Simulation summary

PBEsol ΔSCF on r2SCAN+rVV10 geometries predicts that an N atom (bonded to 2 H and C, and to Hf of the surface; donating an H bond to O) of intact adsorbed tBuNH2 on hydroxylated (-111) surface of monoclinic HfO2 with 2.3 terminal and 2.3 bridging OH groups per nm² (surface concentration Γ = 0.76 nm⁻²) (remark: not checked against measurements) has a core-level N 1s binding-energy shift (relative to N bonded to 2 H and C in gaseous tBuNH2) of -0.41 eV.
PBEsol ΔSCF on r2SCAN geometries gives the Hf–H complex (Hf_Al–H_i) in 2H-AlN (charge 0, atom: N with 3 Al at 1.86 to 1.92 Å and 1 Hf at 2.04 Å, 2.0 Å from the defect) (remark: such values missed their lab check) a N 1s BE shift vs. pristine crystal of -0.18 eV.
r2SCAN ΔSCF on r2SCAN+rVV10 geometries predicts that an N atom (in C4H12N, which has no bond to the surface; bonded to 2 H and 2 C; donating 2 H bonds to O) of reacted HNEt2 (turned into C4H12N (with H from the slab, with no bond to the surface)) on α-quartz SiO2(0001) with 9.7 geminal silanols per nm² (coverage 0.70 per nm²) (remark: not checked against measurements; other products may be lower) has a core-level N 1s binding-energy shift (relative to N bonded to H and 2 C in gaseous HNEt2) of 2.25 eV, an initial-state part of the N 1s shift (relative to N bonded to H and 2 C in gaseous HNEt2) of 3.15 eV and a final-state (screening) part of the N 1s shift (relative to N bonded to H and 2 C in gaseous HNEt2) of -0.90 eV.
HSE06 ΔSCF gives an N atom (bonded to 3 Si at 1.74 to 1.79 Å; 3.6 Å from the defect's centre; 3.6 Å into the amorphous Si3N4 from the interface at the metal face (0001) of Al0.25Ga0.75N) at an N vacancy (charge +1; 5.3 Å into the amorphous Si3N4 from the interface at the N face (000-1) of Al0.25Ga0.75N) in a stack of Si3N4 on polar-face Al0.25Ga0.75N (remark: atoms' shifts narrowly missed their lab check; one small model of the interface; includes a wider rearrangement of the stack) a N 1s binding energy shift with respect to the same atom without the defect of 0.10 eV.